DFT results

Within HISS, InSn3(100) (I4/mmm) (film thickness 7.0 Å) (remark: doubtful) is found to have a density of states within about 0.2 eV of the Fermi level of 0.554 states/eV per atom.
ScTaO4(001) (P2_1) (film thickness 15.4 Å) was studied in r²SCAN, where its mean distance to the nearest neighbour equals 2.000 Å, its distance between the film's outermost nuclei equals 14.59 Å and its shortest distance between two atoms equals 1.939 Å.
NiRe2O8 (P-3m1) was studied in PBEsol+DMFT, where its largest lasting moment of a d shell in the paramagnet equals 1.812 μB and its largest instantaneous moment of a d shell equals 1.876 μB.
PtAg3(100) (I4/mmm) (film thickness 4.0 Å) was studied in HSE, where its calculated band gap equals 0.00 eV.
A neutral Se-on-Te antisite (site 1 of 3) in Pb2Sn2SeTe3 (P1) (32-atom host supercell) was studied in HSE, where its calculated widest gap near the Fermi level equals 0.539 eV and its calculated gap between filled and empty levels equals 0.539 eV.
Sb substituting for S (site 5 of 8) in Sn3Pt2S8Se2 (P3m1) (1 in 24) was studied in r²SCAN (remark: doubtful: it includes the strain energy of another functional's geometry), where its substitution energy equals 0.89 eV.
CaYO4 (Cm) was studied in TASK (remark: doubtful: the average over energy may be far from the value at the Fermi level itself, and can even change the other way), where its density of states within about 0.4 eV of the Fermi level equals 0.923 states/eV per atom.
Within r²SCAN, a neutral Zr-on-Hf antisite in HfZrAuAg (P4mm) (32-atom cell) is found to have a mean outward shift of the defect site's first shell of neighbours of 0.008 Å and a largest shift of a host atom of 0.013 Å.
Vanadium on the Mn site in TiMo2Mn (F-43m) (substituted fraction x = 1/8) was studied in r²SCAN, where its lattice constant a equals 6.132 Å, its mean distance from the doped site to its 8 nearest neighbours equals 2.688 Å and its change in volume per atom equals 0.702 %.
V6Mo (R-3) was studied in r²SCAN, where its volume equals 13.6 Å³ per atom.
Within LDA, a (001) film of Ta5Mo2 (about 14 Å thick ({310} on the underlying cubic axes), with Nb for the outermost Ta) is found to have a work function of 3.43 eV.
Within TM, a neutral vacant Rh site in Sr2Rh3Zn (R-3m) (24-atom host supercell) is found to have a density of states within about 0.4 eV of the Fermi level of 0.810 states/eV per atom.